Calculated properties

Ba2AuP (I4/mmm, #139) | PBEsol | G_Hill 25.14 GPa | polycrystalline Young's modulus (Hill) 63.33 GPa | c11 76.18 GPa | c12 31.58 GPa | c13 23.84 GPa | c33 84.07 GPa
HfTiAs (I4/mmm, #139) | PET-OMAD-S (machine-learned potential) | G_Hill 63.38 GPa | polycrystalline Young's modulus (Hill) 164.4 GPa | Poisson's ratio (Hill) 0.297 | v_L (polycrystal) 4.709 km s⁻¹ | transverse elastic wave velocity in the polycrystal 2.531 km s⁻¹ | elastic Debye temperature θ_D 328.1 K
TlCdF2Cl (P4mm, #99) | rVV10 | G_Hill 11.36 GPa | polycrystalline Young's modulus (Hill) 31.24 GPa | c11 82.09 GPa | c12 37.52 GPa
AcZnAsO (P4/nmm, #129) | MACE-MPA-0 (machine-learned potential) | G_Hill 35.69 GPa | polycrystalline Young's modulus (Hill) 91.72 GPa | c11 147.5 GPa | c12 49.16 GPa | c13 46.87 GPa | c33 83.60 GPa
NiSb2 (Pa-3, #205) | SevenNet-0 (machine-learned potential) | G_Hill 17.23 GPa | polycrystalline Young's modulus (Hill) 48.74 GPa | c11 120.8 GPa | c12 81.89 GPa | c44 15.90 GPa | Poisson's ratio (Hill) 0.414
La3Y2Au3 (Immm, #71) | PET-OMAD-S (machine-learned potential) | G_Hill 13.12 GPa | polycrystalline Young's modulus (Hill) 36.60 GPa | Poisson's ratio (Hill) 0.395 | v_L (polycrystal) 2.890 km s⁻¹ | transverse elastic wave velocity in the polycrystal 1.204 km s⁻¹ | elastic Debye temperature θ_D 134.8 K
FeOs2RuAl8 (Pm, #6) | PET-OMat-S (machine-learned potential) | G_Hill 81.75 GPa | polycrystalline Young's modulus (Hill) 209.5 GPa | highest Gamma-point phonon wavenumber of the calculated cell 426.3 cm-1 | ΔH_mix relative to OsRuAl4 (Pmc21) and FeOsAl4 (Pmc21) 2.155 meV/atom | Poisson's ratio (Hill) 0.282 | v_L (polycrystal) 5.998 km s⁻¹
CuAgTlAlS4 (I-4, #82) | MACE-MPA-0+D3(BJ) (machine-learned potential) | G_Hill 16.88 GPa | polycrystalline Young's modulus (Hill) 46.69 GPa | c11 86.50 GPa | c12 61.98 GPa | c13 60.33 GPa | c33 69.45 GPa
Ba2Cu3NiP8 (P-4m2, #115) | PET-OMat-S (machine-learned potential) | G_Hill 38.33 GPa | polycrystalline Young's modulus (Hill) 100.0 GPa | highest Gamma-point phonon wavenumber of the calculated cell 462.1 cm-1 | ΔH_mix relative to BaNi2P4 (I4/mmm) and BaCu2P4 (I4/mmm) -0.759 meV/atom | Poisson's ratio (Hill) 0.304 | v_L (polycrystal) 5.304 km s⁻¹
Mg2Y2Ag3Au (I4mm, #107) | MACE-MPA-0 (machine-learned potential) | G_Hill 25.16 GPa | polycrystalline Young's modulus (Hill) 65.60 GPa | highest Gamma-point phonon wavenumber of the calculated cell 197.8 cm-1 | ΔH_mix relative to MgYAu2 (P4/mmm) and MgYAg2 (P4/mmm) -6.366 meV/atom | Poisson's ratio (Hill) 0.304 | v_L (polycrystal) 3.500 km s⁻¹
PtZn3 (Pmmn) | MACE-MPA-0 (machine-learned potential) | G_Hill 39.83 GPa | polycrystalline Young's modulus (Hill) 107.9 GPa | Poisson's ratio (Hill) 0.354 | v_L (polycrystal) 3.959 km s⁻¹ | transverse elastic wave velocity in the polycrystal 1.879 km s⁻¹ | elastic Debye temperature θ_D 258.7 K
NaSr2O6I (Fm-3m) | WC | G_Hill 60.36 GPa | polycrystalline Young's modulus (Hill) 149.1 GPa | c11 201.5 GPa | c12 39.95 GPa | c44 49.58 GPa | Poisson's ratio (Hill) 0.235
MgPbSnS3 (P3m1) | PET-OMat-S (machine-learned potential) | G_Hill 28.65 GPa | polycrystalline Young's modulus (Hill) 73.77 GPa | c11 85.91 GPa | c12 36.41 GPa | c13 45.06 GPa | c33 99.24 GPa
HfTi5Zr2O2 (I4/mmm) | MACE-MPA-0 (machine-learned potential) | G_Hill 45.53 GPa | polycrystalline Young's modulus (Hill) 121.8 GPa | highest Gamma-point phonon wavenumber of the calculated cell 412.4 cm-1 | ΔH_mix relative to Hf3ZrO (Pm-3m) and Ti3ZrO (Pm-3m) 10.78 meV/atom | Poisson's ratio (Hill) 0.338 | v_L (polycrystal) 5.288 km s⁻¹
Y2LuScO6 (P-6m2, #187) | MACE-MPA-0 (machine-learned potential) | G_Hill 64.96 GPa | polycrystalline Young's modulus (Hill) 169.8 GPa | c11 242.2 GPa | c12 127.1 GPa | c13 95.73 GPa | c33 210.6 GPa
NbW5Ga2 (P-4m2, #115) | SevenNet-l3i5 (machine-learned potential) | G_Hill 69.88 GPa | polycrystalline Young's modulus (Hill) 191.0 GPa | highest Gamma-point phonon wavenumber of the calculated cell 264.2 cm-1 | ΔH_mix relative to W3Ga (Pm-3n) and Nb3Ga (Pm-3n) -53.88 meV/atom | Poisson's ratio (Hill) 0.367 | v_L (polycrystal) 4.726 km s⁻¹
Rb3K2CuAs2 (R-3m, #166) | HISS | G_Hill 8.71 GPa | polycrystalline Young's modulus (Hill) 22.57 GPa | c11 35.37 GPa | c12 13.35 GPa | c13 4.93 GPa | c33 48.94 GPa
Ta4Co5 (I4/mmm) | EAM (force field) | G_Hill 68.61 GPa | polycrystalline Young's modulus (Hill) 185.4 GPa | c11 315.1 GPa | c12 104.5 GPa | c13 194.2 GPa | c33 256.9 GPa
Ni6Ga2N (Fm-3m, #225) | MACE-MPA-0 (machine-learned potential) | G_Hill 47.98 GPa | polycrystalline Young's modulus (Hill) 131.3 GPa | c11 196.0 GPa | c12 150.3 GPa | c44 78.52 GPa | highest Gamma-point phonon wavenumber of the calculated cell 567.8 cm-1
AgSn4 (P4/nbm, #125) | PET-MAD-S 1.6 (machine-learned potential) | G_Hill 10.27 GPa | polycrystalline Young's modulus (Hill) 28.82 GPa | c11 73.22 GPa | c12 48.14 GPa | c13 44.23 GPa | c33 48.50 GPa
Ba2AuCu (Fm-3m, #225) | PET-OMAD-S (machine-learned potential) | G_Hill 12.54 GPa | polycrystalline Young's modulus (Hill) 33.32 GPa | c11 51.67 GPa | c12 22.83 GPa | c44 11.42 GPa | Poisson's ratio (Hill) 0.329
LaPtAuAl5 (Imm2, #44) | PET-OMat-S (machine-learned potential) | G_Hill 44.84 GPa | polycrystalline Young's modulus (Hill) 115.9 GPa | Poisson's ratio (Hill) 0.292 | v_L (polycrystal) 4.603 km s⁻¹ | transverse elastic wave velocity in the polycrystal 2.496 km s⁻¹ | elastic Debye temperature θ_D 309.6 K
Sc2RuZn2 (I4/mmm) | PET-MAD-S 1.6 (machine-learned potential) (remark: doubtful: it relaxed to a cell whose proportions differ from the given one's by over 8%) | G_Hill 46.13 GPa | polycrystalline Young's modulus (Hill) 119.3 GPa | c11 167.0 GPa | c12 66.23 GPa | c13 72.58 GPa | c33 119.2 GPa
AgZnVO4 (I-4) | PET-OMat-S (machine-learned potential) | G_Hill 15.74 GPa | polycrystalline Young's modulus (Hill) 43.15 GPa | c11 71.79 GPa | c12 41.13 GPa | c13 50.93 GPa | c33 73.13 GPa